Y4Pt2Zn (space group R-3m) by r²SCAN => shear modulus G 30.5 GPa, Young's modulus 81.6 GPa, Poisson coefficient 0.34, density 8.04 g/cc, modulus of hydrostatic compression 84.3 GPa, AU 0.58
Ti2Ru3As2 (space group R3m) by r²SCAN => shear modulus G 87.3 GPa, Young's modulus 230 GPa, Poisson coefficient 0.32, density 8.66 g/cc, modulus of hydrostatic compression 208 GPa, AU 0.06